Calculated properties

- Sb3AsS6, ultrathin sheet: HSE06 hybrid DFT calculated largest energy gap near the Fermi level 1.533 eV, calculated E_gap (HOMO-LUMO) 1.533 eV